DFT results

ReBr4 (C2/m, monoclinic) by r2SCAN+rVV10 → total magnetic moment per atom 0.00 μ_B/atom
Hf4PdAu (Cmmm, orthorhombic) by r²SCAN → volume 19.8 Å³ per atom
ZnFe5O9 (P-1) by r2SCAN+U → volume 10.1 Å³ per atom
Pd3Bi (Pmma), (221) surface by r²SCAN → E_vac − EF 4.52 eV
Ta2MnCo3 (R-3m, rhombohedral) by r²SCAN → calculated bandgap 0.00 eV
Ca7Cd4Sb4Te5 (P-3m1) by r2SCAN+rVV10 → calculated smallest direct gap 1.21 eV
BiBO3 (P2_1/c, monoclinic) by HSE06 → calculated bandgap 4.23 eV
Mg3CdZn2As4 (P4_2mc, tetragonal) by G0W0 with spin-orbit coupling → calculated bandgap 1.03 eV